Calculated properties

PBE+U gives In3MnF6 (P4/mnc) a formation enthalpy of -2.31 eV per atom.
MS2 gives In3GaS6 (R3) (remark: doubtful: it includes the strain energy of another functional's geometry) a formation enthalpy of -0.63 eV per atom.
DFT-r2SCAN predicts that Zr3Nb3CN5 (Cm) (remark: doubtful: it includes the strain energy of another functional's geometry) has a formation enthalpy of -1.39 eV per atom.
DFT-PBE gives SnCoPF (P4/mmm) a formation enthalpy of -0.38 eV per atom.
PET-OMAD-S+D3(BJ) (machine-learned potential) gives chalcopyrite MgSiN2 a formation enthalpy of -1.38 eV per atom.
rSCAN gives TaSi2C3 (P3m1) (remark: doubtful: it includes the strain energy of another functional's geometry) a formation enthalpy of -0.17 eV per atom.
PET-OMAD-S+D3(BJ) (machine-learned potential) gives In2AlB3N6 (P-6) a formation enthalpy of -0.48 eV per atom.
DFT-PBEsol gives ZrTa2W2Cr (C2/m) a formation enthalpy of 0.15 eV per atom.
LAK predicts that Cd3Se2Te (Immm) (remark: doubtful: it includes the strain energy of another functional's geometry) has a formation enthalpy of -0.50 eV per atom.
PET-OMat-S (machine-learned potential) predicts that MnCoPtNi5 (Pmmm) has a formation enthalpy of -0.07 eV per atom.
PBE+U gives Tl2CoCrF7 (Imma) a formation enthalpy of -2.50 eV per atom.
DFT-PBEsol gives Na3Li2Cl5 (C2/m) (remark: doubtful: it includes the strain energy of another functional's geometry) a formation enthalpy of -1.85 eV per atom.
PBE+U predicts that Tl2ZnFeF7 (Imma) has a formation enthalpy of -2.44 eV per atom.
revTPSS gives TaMo3Se5Te3 (Pm) (remark: doubtful: it includes the strain energy of another functional's geometry) a formation enthalpy of -0.55 eV per atom.
DFT (LDA) gives TaMo2ReS8 (P2/m) (remark: doubtful: it includes the strain energy of another functional's geometry) a formation enthalpy of -0.81 eV per atom.
DFT (LDA) predicts that Sn3Si5 (P-43m) has a formation enthalpy of 0.13 eV per atom.